Calculated properties

r2SCAN+rVV10 gives a freestanding sheet of 2H-SnS<sub>2</sub> (2 monolayers) a hole effective mass (harmonic mean over directions) of 0.447 m_0.
DFT-r2SCAN gives BiGeSbTe4 in R3m (remark: doubtful: the gap is so narrow that the bands may be inverted) a hole effective mass (harmonic mean over directions) of 0.316 m_0.
r2SCAN+D4 predicts that In3Ga2P2As3 in R3m (remark: doubtful: the gap is so narrow that the bands may be inverted) has a hole effective mass (harmonic mean over directions) of 0.087 m_0.
DFT-PBE predicts that Sc3In2N5 in Immm has a hole effective mass (harmonic mean over directions) of 0.450 m_0.
PBE+D3(BJ) gives a freestanding sheet of InTe in R3m, rhombohedral (1-layer) a hole effective mass (harmonic mean over directions) of 3.100 m_0.
r2SCAN+rVV10 gives Pb<sub>8</sub>SeS<sub>3</sub>Te<sub>4</sub> in R-3m, rhombohedral a hole effective mass (harmonic mean over directions) of 0.116 m_0.
DFT-r2SCAN predicts that La<sub>3</sub>YZr<sub>4</sub>O<sub>14</sub> in R-3m, rhombohedral (remark: doubtful) has a hole effective mass (harmonic mean over directions) of 0.862 m_0.
DFT-r2SCAN gives CdZnSn2O6 in R3 a hole effective mass (harmonic mean over directions) of 2.577 m_0.
PW91 gives Cd<sub>3</sub>HgSe<sub>2</sub>S<sub>2</sub> in Pm, monoclinic (remark: doubtful: the gap is so narrow that the bands may be inverted) a hole effective mass (harmonic mean over directions) of 0.120 m_0.
DFT (LDA) predicts that Si3Ge2Sn in Imm2 (remark: doubtful: the gap is so narrow that the bands may be inverted) has a hole effective mass (harmonic mean over directions) of 0.115 m_0.
DFT-PBEsol gives Hf<sub>2</sub>GeSiO<sub>8</sub> in I-4, tetragonal (remark: doubtful) a hole effective mass (harmonic mean over directions) of 1.421 m_0.
DFT (LDA) gives Si<sub>2</sub>GeO<sub>6</sub> in C222, orthorhombic (remark: doubtful) a hole effective mass (harmonic mean over directions) of 2.945 m_0.
vdW-DF2 predicts that WMoO6 in Pmn21 has a hole effective mass (harmonic mean over directions) of 1.864 m_0.
r2SCAN+rVV10 gives MgCd<sub>2</sub>Zn<sub>3</sub>S<sub>3</sub>Se<sub>3</sub> in P31m, trigonal a hole effective mass (harmonic mean over directions) of 0.437 m_0, a G<sub>H</sub> of 21.80 GPa, a VRH Young's modulus of 58.57 GPa, a max. Γ phonon freq. (computed cell) of 360.5 cm⁻¹ and an alloy formation enthalpy from the P3m1 parent compounds MgZnSSe and CdZnSSe of -1.206 meV per atom.
DFT-PBEsol predicts that KYSO in P2/m has a hole effective mass (harmonic mean over directions) of 0.523 m_0, a G<sub>H</sub> of 37.62 GPa, a VRH Young's modulus of 91.64 GPa, a max. Γ phonon freq. (computed cell) of 439.2 cm⁻¹, a Poisson's ratio (Hill) of 0.218 and a polycrystalline P-wave velocity of 5.545 km s⁻¹.
DFT (LDA) gives SrPbO<sub>3</sub> in Cmcm, orthorhombic a hole effective mass (harmonic mean over directions) of 1.833 m_0.
DFT-r2SCAN gives Tl2Ga2SeTeS2 in Pma2 a hole effective mass (harmonic mean over directions) of 0.494 m_0.
RPBE predicts that HfTi<sub>2</sub>SnO<sub>8</sub> in Imm2, orthorhombic has a hole effective mass (harmonic mean over directions) of 2.198 m_0 and an alloy formation enthalpy from the Immm parent compounds HfTi<sub>3</sub>O<sub>8</sub> and HfSn<sub>3</sub>O<sub>8</sub> of 16.92 meV per atom.
r2SCAN+rVV10 predicts that a freestanding sheet of CrOCl in Pmmn, orthorhombic (1-layer) has a hole effective mass (harmonic mean over directions) of 0.856 m_0 and a largest atomic spin magnetic moment of 2.912 μ_B.
WC predicts that AlGaB<sub>2</sub>N<sub>4</sub> in Amm2, orthorhombic has a hole effective mass (harmonic mean over directions) of 0.625 m_0.
DFT-PBEsol predicts that InAl<sub>2</sub>P<sub>2</sub>As in P3m1, trigonal has a hole effective mass (harmonic mean over directions) of 0.224 m_0, a G<sub>H</sub> of 37.65 GPa, a VRH Young's modulus of 96.61 GPa, a c<sub>11</sub> of 130.9 GPa and a c<sub>12</sub> of 48.30 GPa.
DFT-PBE gives LaScYSbO<sub>6</sub> in R3, rhombohedral a hole effective mass (harmonic mean over directions) of 4.077 m_0 and a max. Γ phonon freq. (computed cell) of 571.8 cm⁻¹.
GLLB-SC predicts that a freestanding sheet of HfSSe in Cm, monoclinic (2 monolayers) has a hole effective mass (harmonic mean over directions) of 0.251 m_0.
PBE+D3(BJ) gives a sheet of ZrAsBr in P3m1 (2 layers) (remark: doubtful) a hole effective mass (harmonic mean over directions) of 0.883 m_0.
PBE+D3(BJ) gives S in P3<sub>1</sub>21, trigonal a hole effective mass (harmonic mean over directions) of 0.811 m_0.
DFT-PBEsol gives Pb<sub>6</sub>TeSe<sub>2</sub>S<sub>3</sub> in C2/m, monoclinic (remark: doubtful: the gap is so narrow that the bands may be inverted) a hole effective mass (harmonic mean over directions) of 0.100 m_0.
DFT-r2SCAN gives Zn2SiO4 in Pbam a hole effective mass (harmonic mean over directions) of 1.165 m_0.
DFT-PBEsol gives Cs<sub>2</sub>Pb<sub>2</sub>Cl<sub>3</sub>IBr<sub>2</sub> in Pmm2, orthorhombic a hole effective mass (harmonic mean over directions) of 0.199 m_0.
DFT (LDA) predicts that ScGaAlInO<sub>6</sub> in R3, rhombohedral (remark: doubtful) has a hole effective mass (harmonic mean over directions) of 2.933 m_0.
DFT-PBEsol predicts that Cd2Zn2SSe3 in Pm has a hole effective mass (harmonic mean over directions) of 0.236 m_0, a G<sub>H</sub> of 20.63 GPa, a VRH Young's modulus of 55.51 GPa, a max. Γ phonon freq. (computed cell) of 297.9 cm⁻¹, a Poisson's ratio (Hill) of 0.345 and a polycrystalline P-wave velocity of 4.052 km s⁻¹.
DFT-PBEsol gives Rb<sub>2</sub>CaHfSe<sub>4</sub> in C2/m, monoclinic a hole effective mass (harmonic mean over directions) of 0.408 m_0, a G<sub>H</sub> of 23.93 GPa and a VRH Young's modulus of 59.61 GPa.
PBE+D3(BJ) predicts that a freestanding sheet of Hf<sub>3</sub>S<sub>5</sub>Se in Cm, monoclinic (2 monolayers) has a hole effective mass (harmonic mean over directions) of 0.233 m_0.